- YAl₃N₄ (yttrium aluminum nitride) [Cm, no. 8], carbon-on-nitrogen substitution, an ordered alloy, on the 2a site with 2 Al + 2 Y neighbours at a mean 1.99 Å: r²SCAN (remark: this charge state isn't settled) distance from the C atom to its nearest neighbour, N (charge +4) 1.20 Å, displacement of the C atom from the lattice site (charge +4) 2.34 Å, distance from the C atom to its nearest neighbour, N (charge +3) 1.21 Å, displacement of the C atom from the lattice site (charge +3) 2.34 Å, distance from the C atom to its nearest neighbour, N (charge +2) 1.45 Å, displacement of the C atom from the lattice site (charge +2) 0.85 Å